When a surface Hf atom (bonded to 6 O, and to O of the adsorbate; 3.3 Å below the adsorbate-free surface's top heavy atom) beside intact adsorbed Co(CO)3(NO) on amorphous HfO2 with 6.7 OH per nm² (coverage 0.84 per nm²) is calculated with r²SCAN ΔSCF on r²SCAN+rVV10 geometries (remark: its lab check passed, but had no case like this; one small patch, and a learned potential made the glass; its calibration, in a metal, may not carry over; less sure, as electrons probably drifted into a level that the hole pulls down; less sure for a transition metal in a compound), the core-level Hf 4f7/2 binding energy (from the vacuum level of the adsorbate-free surface, calibrated to one measured line) is 20.83 eV.
When the reaction AlCpCl2* → AlCpCl* + Cl* on Al/Cu-terminated θ-CuAl2(101) is calculated with r²SCAN+rVV10//rev-vdW-DF2 (remark: the same calculation in rev-vdW-DF2 missed its lab check), the activation barrier from the adsorbed reactant is 0.10 eV and the energy of the transition state relative to the gas-phase reactant is -1.70 eV.
We ran PBEsol ΔSCF on r²SCAN+rVV10 geometries on a surface Ti atom (bonded to 6 O; 1.5 Å below the adsorbate-free surface's top heavy atom) beside intact adsorbed SiH2Cl2 on surface-hydroxylated anatase TiO2(001) (4.7 OH_t/nm²) (surface coverage 0.78 nm⁻²) (remark: its lab check passed, but had no case like this; the real surface's full reconstruction is left out; partly dissociated, with a bond stretched by over 18%; its calibration, in a metal, may not carry over; less sure for a transition metal in a compound) and found that its core-level Ti 2p3/2 binding energy (from the vacuum level of the adsorbate-free surface, calibrated to one measured line) is 462.90 eV.
When gaseous TaH2F3 (name: trifluorodihydridotantalum) is calculated with binary-encounter-Bethe (BEB) theory on G0W0 levels//ωB97X-D3(BJ) (remark: not checked against measurements), the electron-impact ionization rate coefficient (Maxwellian electrons, kT = 2 eV) is 5.8e-17 m³/s, the electron-impact ionization rate coefficient (Maxwellian electrons, kT = 3 eV) is 7.2e-16 m³/s, the electron-impact ionization rate coefficient (Maxwellian electrons, kT = 5 eV) is 6.5e-15 m³/s and the electron-impact ionization rate coefficient (Maxwellian electrons, kT = 10 eV) is 4.3e-14 m³/s.
We ran PBE0-D3(BJ) on r²SCAN+rVV10 geometries on the reaction Al-O + H2 → Al-H + H-O of one molecule with one Al-O bond in amorphous LaAlO3 (at one 1.81 Å bond picked as typical, with the attacked Al bonded to 5 O, and the leaving O to 2 Al and 1 La at angles of 114° and 125° to the bond) (remark: the same calculation in r2SCAN+rVV10 missed its lab check on reaction energies; a learned potential made the glass; other bonds change too; the search is unsure in glasses with a metal; the attacked bond doesn't fully break) and found that its reaction energy (from the free gas and the empty glass, negative if favourable) is 1.38 eV.
We ran r²SCAN+rVV10//rev-vdW-DF2 on SiH3 adsorbed on Rh(211) precovered with 1.7 acac per nm² (1.78 nm² cell, acac: acetylacetonate) (remark: the same calculation in rev-vdW-DF2 missed its lab check on clean surfaces; an adsorbed state may be short-lived; the slab's lower magnetic state isn't used) and found that its formation energy (against SiH4(g) and H2(g)) is -2.86 eV.
We ran LC-ωPBE-D3(BJ)/SMD//B3LYP-D4 with no outer waters on the aqueous conversion of [Sn(C2H8NO)2(OH)2]²⁺ (distorted seesaw, singlet, ligand bound by 2 alcohol OH, protonated at amine N ×2 and coordinated alcohol O ×2) to [Sn(C2H7NO)2]²⁺ (seesaw, singlet, ligand bound by 2 alcohol OH and 2 amine N, protonated at coordinated alcohol O ×2) (balanced by liquid water; ligand, in any protonation state: ethanolamine) (remark: not checked against measurements) and found that its standard Gibbs energy change at 25 °C is -12.2 kJ/mol.
When an O atom (bonded to 4 In; 2.61 Å from the defect) at an O vacancy with one H 2.3 Å away (charge -1; as H on metal; the missing O was bonded to 3 In and 1 Ga; the metals nearest to the vacant site are Ga at 1.8 Å, In at 2.1 Å, In at 2.3 Å, In at 2.7 Å and Zn at 3.0 Å) in amorphous indium gallium zinc oxide with an atomic ratio of In:Ga:Zn = 3:1:2 is calculated with LAK on r²SCAN geometries (remark: such values missed their lab check; a learned potential made the glass; the structure isn't a minimum in HSE06; it may ionize in a larger cell; metals trap two of the electrons, and in HSE06 such forms are almost never as stable as charge +1), the quadrupole coupling C_Q of ¹⁷O is 1.33 MHz.